DFT results

## Sr2PbO4 (space group Pbam), element: O, temperature: 1200, vacancies: 2
PET-MAD corrected by r²SCAN, by classical dynamics results
log₁₀ of the 1200 K O ionic conductivity σ (O vacancy fraction 2%, may be an upper limit): -1.54 log₁₀ of S/cm
E_a for O diffusion (2% O-site vacancies, DFT-corrected MLIP-MD): 0.82 eV